Calculated properties

crystal & symmetry & case & method & remark & result \\
\hline
amorphous InGaZnO4 cooled from the melt at 270 K/ps & - & In atom (with a share of the trapped electrons; neighbours O at 2.11, 2.18 and 2.23 Å; nearest metal In at 2.80 Å; 3.6 Å from the defect) at interstitial H (charge -1; as a hydroxyl; nearest metals Ga at 2.3 Å, Ga at 2.8 Å, In at 3.3 Å, In at 3.3 Å and In at 3.6 Å) & HSE06 on r²SCAN geometries & such values missed their lab check, which had only other elements; a learned potential made the glass; metals trap two of the electrons, and in HSE06 such forms are almost never as stable as charge +1 & ¹¹⁵In quadrupolar coupling constant C_Q -316 MHz; quadrupolar asymmetry parameter ηQ 0.26 \\
amorphous-phase Ga2O3 & - & O atom (neighbours Ga at 1.85 Å (which has 5 O), Ga at 1.95 Å (5 O), Ga at 2.02 Å (5 O); H at 2.28 Å; 2.28 Å from the defect) at interstitial H (charge 0; as unbonded H; nearest metals Ga at 2.4 Å, Ga at 2.4 Å, Ga at 2.5 Å, Ga at 2.7 Å and Ga at 3.0 Å) & LAK on r²SCAN geometries & a learned potential made the glass; this form is never the stable one in HSE06 & ¹⁷O isotropic hfcc -33.3 MHz; ¹⁷O hyperfine coupling Axx (smallest-magnitude principal value) -19.0 MHz; ¹⁷O hyperfine coupling Ayy (intermediate-magnitude principal value) -19.9 MHz; principal ¹⁷O hyperfine coupling constant of largest magnitude -60.9 MHz \\
C15 ZrMo2 & - & - & r²SCAN + Boltzmann transport & this method missed its lab check & EMFP at 295 K (ρλ product / phonon-limited resistivity) 9.33 nm; current-weighted electron mean free path at 295 K 10.2 nm \\
surface dissociation step Al(CH3)Br2* + * → Al(CH3)Br* + Br* on Al/Sc-terminated Al3Sc(111) & - & - & harmonic transition-state theory on RPBE//rev-vdW-DF2 & - & lg(k_fwd/s⁻¹) at 200 °C 11.0; lg(k_fwd/s⁻¹) at 300 °C 11.2; lg(k_fwd/s⁻¹) at 400 °C 11.3; log₁₀(k_−1/s⁻¹), reverse step, per site with θ = 1 for each reacting adsorbate, T = 300 °C 9.1; log₁₀ of the surface reaction probability per collision from the gas phase at 300 °C 0.0 \\
wurtzite GaN & No. 186 & N on the Ga site, charge +1, spin 1/2, about C3v symmetry, nucleus: Ga with 4 N at 1.87 to 1.96 Å, 3.51 Å from the atom with the most spin, mean of 3 alike & PBEsol on HSE06 geometries & - & nuclear quadrupole coupling constant (NQCC) of gallium-69 -19.1 MHz; Voronoi atomic spin population ρ 0.004 electrons \\
1T-HfS2 & - & O interstitial & HSE & a further charge may be stable; a lower state may be missing; this method missed its lab check & maximum stable charge state 0.00 e; minimum stable charge state -2 e \\
vitreous AlN & - & one H2O molecule, static geometry at the minimum-energy site of one simulation cell, centre 2.11 Å from the closest atom of the guest-free glass, closest contact H···N = 1.39 Å & r²SCAN+rVV10 & a learned potential made the glass; for the intact gas, which may also react with the glass & net Bader charge on the molecule -0.29 e; r_max (longest bond in the molecule) 1.070 Å; maximum atomic displacement of the glass 0.18 Å; glass-network distortion energy ΔE_dist 0.91 eV \\
Ge-I & - & substitutional vanadium dopant, charge state -1, 2 unpaired electrons, free-carrier scattering neglected, defect concentration 1 × 10²⁰ cm⁻³ & HSE06 (partly with r²SCAN force constants) + T-matrix and Boltzmann transport & the same calculation in r2SCAN missed its lab check on dopants that give free carriers; leaves out scattering by the defect's spin or reorientation; from a small supercell, whose images affect the defect strongly & κph at 300 K for a 20 nm phonon-boundary scattering length 7.02 W/mK; κph at 300 K for a 100 nm phonon-boundary scattering length 13.5 W/mK; κph at 300 K for a 1000 nm phonon-boundary scattering length 22.5 W/mK \\
CSL Σ3 asymmetric tilt grain boundary (55-1)/(117), common axis [1-10], in fcc iridium & - & - & r²SCAN & not checked against measurements & ideal work of separation 5.01 J/m² \\
surface reaction CHCC_ads → CH_ads + C2_ads over Co(0001) & - & - & RPBE//rev-vdW-DF2 & not checked against measurements & ΔrE for separately adsorbed species 0.17 eV \\
MoCl3* on the Si-terminated hexagonal MoSi2(10-11) surface & - & - & rev-vdW-DF2 & the surface itself rearranges; some starts fell apart, so it may be short-lived & adsorption-induced change in zero-point energy 0.03 eV; q_ads (Bader) -1.02 e; adsorption-induced work function change at a coverage of one adsorbate per 1.07 nm² 0.39 eV; highest-frequency harmonic mode of the adsorbate 325 cm⁻¹ \\
bcc Mo(100) roughened by a compact island of about half a monolayer of its own atoms & - & slab cell with in-plane area A = 159 Å^2 & r²SCAN & not checked against measurements; the bare face reconstructs in this cell & k∥-conserving fraction of electron reflection 0.38; electron band-switching probability on reflection 0.43 \\